First-principles data

PET-OMat-S (machine-learned potential) run on FeRhPdZn (F-43m), neutral Zn vacancy, 32-atom cell, from the pure elements finished: defect formation energy = 1.94 eV
PBEsol run on TaW5Mo3 (P-1, triclinic), neutral vacant Mo site (site 3 of 4), vs. pure elements, 36 atoms/cell finished: defect formation energy = 3.85 eV
r2SCAN run on HfTi2Si2 (P4/mbm), neutral Hf-on-Ti antisite, 30-atom cell, from the pure elements finished: defect formation energy = 0.05 eV
PBEsol run on V2CoAl (I4/mmm), neutral V-on-Al antisite, 32-atom cell, from the pure elements finished: defect formation energy = 0.98 eV